Simulation summary

HfZrSe4 (space group P21/m), sheet, 2 layers by PBE+D3(BJ) → mh* (harmonic average over directions) 0.175 m₀
CdHgZn2Se2S2 (space group Pm) by DFT-LDA (remark: doubtful: the gap is so narrow that the bands may be inverted) → mh* (harmonic average over directions) 0.111 m₀
cesium hexafluoroplatinate(IV) (space group Fm-3m) by DFT-LDA (remark: doubtful) → mh* (harmonic average over directions) 7.186 m₀
boron nitride (space group Fmm2), ultrathin sheet, 3 layers thick by non-SCC DFTB+LJ (tight binding) → mh* (harmonic average over directions) 0.652 m₀
rhombohedral ZnIn2S4 (space group R3m) by PBE+D3(BJ) → mh* (harmonic average over directions) 0.284 m₀
Mg2CdZn3S3Se3 (space group P31m) by DFT (PBE) → mh* (harmonic average over directions) 0.459 m₀, Voigt–Reuss–Hill shear modulus 21.23 GPa, VRH Young's modulus 56.24 GPa, highest phonon frequency at q = 0 for the cell used in the calculation 332.8 1/cm, mixing enthalpy with respect to P3m1 MgZnSSe and P3m1 CdZnSSe -1.041 meV per atom
PbNiI4 (space group C2/m) by rev-vdW-DF2 (remark: doubtful) → mh* (harmonic average over directions) 0.746 m₀
ordered AlP0.6Sb0.4 (space group Cm) by DFT (PBEsol) → mh* (harmonic average over directions) 0.304 m₀